DFT results

r2SCAN+rVV10 gives MeOH adsorbed on α-cristobalite SiO2(101) with 4.9 NH2 per nm² (0.61 intact molecules per nm²) (remark: the surface is metastable, as it has a lower form) a minimum H-bond length, adsorbate O-H···N (H···acceptor distance) of 1.94 Å, a largest O-H bond length change, adsorbed minus free molecule of 0.018 Å, a largest C-H bond length change, adsorbed minus free molecule of 0.004 Å and a largest C-O bond length change, adsorbed minus free molecule of -0.002 Å.